DFT results

phenol adsorbed on bare Ir(111) (intact molecule, surface coverage 0.98 nm^-2) was studied in r2SCAN+rVV10, where its deformation energy of the surface equals 0.40 eV, its deformation energy of the adsorbate equals 1.98 eV, its interaction energy of the deformed adsorbate and surface equals -4.87 eV and its nonlocal dispersion term of the adsorption energy equals -0.84 eV.
Interstitial F in BN (space group F-43m) (in the lowest form on its migration path) was studied in HSE (remark: depends on the cell's size; not checked against measurements), where its lowest principal value of the elastic dipole (positive if it expands the crystal) (charge +1, Fermi level at the valence band top) equals 9.5 eV, its middle principal value of the elastic dipole (positive if it expands the crystal) (charge +1, Fermi level at the valence band top) equals 12.2 eV and its highest principal value of the elastic dipole (positive if it expands the crystal) (charge +1, Fermi level at the valence band top) equals 56.0 eV.
Within r2SCAN+rVV10, the reaction N-H* + AlEt3 → N-AlEt2* + C2H6 (first ligand exchange) on NH2/NH-terminated β-Si3N4(0001) (6.0 NH2 nm⁻², 6.0 NH nm⁻²) (surface cell area 1.50 nm²) (remark: this method missed its lab check on barriers) is found to have an activation barrier (from the adsorbed state) of 1.15 eV, a transition-state energy (relative to the separated reactants) of -0.48 eV and a reverse barrier (from the adsorbed products) of 1.22 eV.
Bi on Si's site next to interstitial Cl in diamond cubic Si (space group Fd-3m) (charge 0, atom: Si with 1 Cl at 2.09 Å and 3 Si at 2.31 to 2.34 Å, 2.1 Å from the defect) was studied in r2SCAN ΔSCF (remark: such values missed their lab check; one k-point can split like atoms by about 0.3 eV; the frozen core may make Si's shifts 10 to 20% too large), where its core-level Si 2p binding-energy shift (relative to the perfect crystal) equals 0.36 eV, its initial-state part of the Si 2p shift (relative to the perfect crystal) equals 0.41 eV and its final-state (screening) part of the Si 2p shift (relative to the perfect crystal) equals -0.05 eV.
H interstitial in amorphous In-Ga-Zn-O (In:Ga:Zn = 5:1:3) was studied in r²SCAN (remark: a learned potential made the glass; probably too shallow; leaves out levels buried in the valence band), where its standard deviation over sites of the filled Kohn-Sham level of H (charge -1) equals 0.20 eV.
Within harmonic transition-state theory on rev-vdW-DF2, the reaction MoCp(CO)(NO)* → MoCp(CO)* + NO* on Mo(110) (remark: this method missed its lab check on barriers; an earlier saddle may be higher) is found to have a log10 of the forward rate constant in s⁻¹ (200 °C) of 3.5, a log10 of the forward rate constant in s⁻¹ (300 °C) of 5.2 and a log10 of the forward rate constant in s⁻¹ (400 °C) of 6.4.
The etch step (*C)3Si(OH) + HF(g) + HF(g) → (*C)2SiF(OH) + *CH + HF(g) (HF breaking the Si-C back bond, with a second HF as the proton's relay) on 4H-SiC(0001) with a monolayer of OH (one on each top-layer Si) (0.98 nm² supercell) was studied in transition-state theory on r2SCAN+rVV10 (remark: this method missed its lab check on barriers; on the hexagonally stacked one of this polytype's two terraces), where its log10 of the rate constant of crossing the barrier in s⁻¹ (from the adsorbed state, 25 °C) equals -43.5, its log10 of the rate constant of crossing the barrier in s⁻¹ (from the adsorbed state, 250 °C) equals -19.5 and its log10 of the rate constant of crossing the barrier in s⁻¹ (from the adsorbed state, 600 °C) equals -6.7.
the gas-phase ligand exchange Ru(EtCp)2 + AlCl3 → Ru(EtCp)Cl + Al(EtCp)Cl2 was studied in PW6B95-D3(BJ)//ωB97X-D3(BJ) (remark: not checked against measurements), where its transition-state enthalpy at 298 K (relative to the separated reactants, singlet path, step 1 of 2) equals 39.3 kJ/mol.
Within optB88-vdW//rev-vdW-DF2, the reaction CH3NH2* → CH3* + NH2* on Ru(0001) (remark: the same calculation in rev-vdW-DF2 missed its lab check) is found to have an activation barrier from the adsorbed reactant of 2.02 eV and an energy of the transition state relative to the gas-phase reactant of 0.64 eV.
A Zn atom (neighbours O at 1.93, 2.01 and 2.02 Å; H at 1.68 and 1.99 Å; nearest metal Zn at 2.65 Å; 1.68 Å from the defect) at an O vacancy holding two H (charge +1; as two H on metals; the missing O was bonded to 1 In and 3 Zn; nearest metals Zn at 1.8 Å, Zn at 1.9 Å, Zn at 2.1 Å, In at 2.6 Å and Ga at 3.2 Å) in amorphous In-Ga-Zn oxide (In:Ga:Zn = 1:1:4) was studied in r²SCAN (remark: a learned potential made the glass; the isotropic part lacks core polarization; this form is never the stable one in HSE06), where its isotropic ⁶⁷Zn hyperfine coupling equals -1.4 MHz, its principal ⁶⁷Zn hyperfine value (smallest in size) equals -1.0 MHz, its principal ⁶⁷Zn hyperfine value (middle in size) equals 10.3 MHz and its principal ⁶⁷Zn hyperfine value (largest in size) equals -13.4 MHz.
P on Si's site in HfSiO4 (space group I41/amd) (charge -2, spin 1/2, about C1 symmetry, nucleus: Hf with 8 O at 2.03 to 2.29 Å, 3.47 Å from the atom with the most spin) was studied in HSE (remark: this charge is never the stable one; the isotropic part lacks core polarization), where its isotropic ¹⁷⁷Hf hyperfine coupling a equals -4.65 MHz and its axial ¹⁷⁷Hf hyperfine coupling b (A∥ = a + 2b) equals -0.21 MHz.
Within r²SCAN, beta-WB (remark: not checked against measurements) is found to have a share of the projected density of states at the Fermi level (W s orbitals) of 1 %, a share of the projected density of states at the Fermi level (W p orbitals) of 1 %, a share of the projected density of states at the Fermi level (W d orbitals) of 85 %, a share of the projected density of states at the Fermi level (B s orbitals) of 1 % and a share of the projected density of states at the Fermi level (B p orbitals) of 13 %.